Simulation summary

r2SCAN+rVV10 run on Ru(0001)-(2×2)-O (0.25 ML, hcp sites), bis(ethylcyclopentadienyl)ruthenium adsorbed, 1.01 nm² surface unit cell (remark: crowded by its periodic images) finished: adsorption-induced dipole moment per cell, positive if its positive end points away from the surface = 0.68 e Å, work function change upon adsorption = -1.21 eV, ZPE correction to E_ads = -0.03 eV, entropy change upon adsorption within the harmonic approximation, T = 250 °C, p = 1 bar = -191 J/(mol K)
r2SCAN+rVV10 run on SiOCH, modeled as methylated amorphous SiO₂ with 2.8 Si-CH₃ and 1.4 OH per nm², methylsilane adsorbed, 1.45 nm² surface unit cell (remark: one patch of a glass that a learned potential made; the slab may have a lower form) finished: adsorption-induced dipole moment per cell, positive if its positive end points away from the surface = -0.09 e Å, ZPE correction to E_ads = 0.03 eV, entropy change upon adsorption within the harmonic approximation, T = 250 °C, p = 1 bar = -128 J/(mol K)
r2SCAN+rVV10 run on H/O/TiN(111) with a full O layer on the next-layer N sites and an H:O ratio of 1:3, H sitting on O, dicarbonyl(methylcyclopentadienyl)(nitrosyl)molybdenum adsorbed, 0.93 nm² surface unit cell finished: adsorption-induced dipole moment per cell, positive if its positive end points away from the surface = 0.06 e Å, work function change upon adsorption = -0.12 eV, ZPE correction to E_ads = 0.03 eV, entropy change upon adsorption within the harmonic approximation, T = 250 °C, p = 1 bar = -195 J/(mol K)
r2SCAN+rVV10 run on pristine W(110), dimethylbis(methylcyclopentadienyl)hafnium adsorbed, 1.13 nm² surface unit cell (remark: crowded by its periodic images; the adsorbed molecule has a nearly broken bond) finished: adsorption-induced dipole moment per cell, positive if its positive end points away from the surface = 1.11 e Å, work function change upon adsorption = -1.78 eV, ZPE correction to E_ads = -0.26 eV, entropy change upon adsorption within the harmonic approximation, T = 250 °C, p = 1 bar = -241 J/(mol K)
r2SCAN+rVV10 run on silicon (100) surface, 2×1 dimer reconstruction, with one hydrogen atom on each dimer atom, HfI4 adsorbed, 1.18 nm² surface unit cell finished: adsorption-induced dipole moment per cell, positive if its positive end points away from the surface = -0.03 e Å, ZPE correction to E_ads = 0.01 eV, entropy change upon adsorption within the harmonic approximation, T = 250 °C, p = 1 bar = -185 J/(mol K)
r2SCAN+rVV10 run on pristine Mo(110), aniline adsorbed, 1.12 nm² surface unit cell finished: adsorption-induced dipole moment per cell, positive if its positive end points away from the surface = 0.70 e Å, work function change upon adsorption = -1.18 eV, ZPE correction to E_ads = -0.07 eV, entropy change upon adsorption within the harmonic approximation, T = 250 °C, p = 1 bar = -211 J/(mol K)
r2SCAN+rVV10 run on pristine Cu(111), H2 adsorbed on a full inhibitor layer of ethanol (bound by EtOH → C2H5O* + ½ H2; 4.7 per nm²), 1.48 nm² surface unit cell finished: adsorption-induced dipole moment per cell, positive if its positive end points away from the surface = 0.01 e Å, work function change upon adsorption = 0.00 eV, ZPE correction to E_ads = 0.03 eV, entropy change upon adsorption within the harmonic approximation, T = 250 °C, p = 1 bar = -55 J/(mol K)
r2SCAN+rVV10 run on amorphous Al₂O₃ with 7.2 OH/nm², (benzene)(1,3-cyclohexadiene)ruthenium adsorbed, 1.11 nm² surface unit cell (remark: includes a surface proton's move; one patch of a glass that a learned potential made; the slab has a lower form) finished: adsorption-induced dipole moment per cell, positive if its positive end points away from the surface = 0.13 e Å, ZPE correction to E_ads = 0.03 eV, entropy change upon adsorption within the harmonic approximation, T = 250 °C, p = 1 bar = -184 J/(mol K)
r2SCAN+rVV10 run on β-Si₃N₄(0001) with surface group densities of 6.0 nm⁻² (OH) and 6.0 nm⁻² (NH), tricarbonyl(1,3-cyclohexadiene)ruthenium adsorbed, 1.50 nm² surface unit cell (remark: the slab has a lower form) finished: adsorption-induced dipole moment per cell, positive if its positive end points away from the surface = 0.38 e Å, ZPE correction to E_ads = 0.02 eV, entropy change upon adsorption within the harmonic approximation, T = 250 °C, p = 1 bar = -192 J/(mol K)
r2SCAN+rVV10 run on amorphous HfO₂ with 6.7 OH/nm², H2O adsorbed on a full inhibitor layer of butylamine (bound by BuNH2 + OH* → C4H10N* + H2O; 4.2 per nm²), 1.19 nm² surface unit cell (remark: one patch of a glass that a learned potential made) finished: adsorption-induced dipole moment per cell, positive if its positive end points away from the surface = -0.06 e Å, ZPE correction to E_ads = 0.09 eV, entropy change upon adsorption within the harmonic approximation, T = 250 °C, p = 1 bar = -162 J/(mol K)
r2SCAN+rVV10 run on native oxide of molybdenum, modeled as amorphous MoO₃ with 4.1 OH per nm², (ethylcyclopentadienyl)(pyrrolyl)ruthenium adsorbed, 1.46 nm² surface unit cell (remark: one patch of a glass that a learned potential made) finished: adsorption-induced dipole moment per cell, positive if its positive end points away from the surface = 1.05 e Å, ZPE correction to E_ads = 0.03 eV, entropy change upon adsorption within the harmonic approximation, T = 250 °C, p = 1 bar = -197 J/(mol K)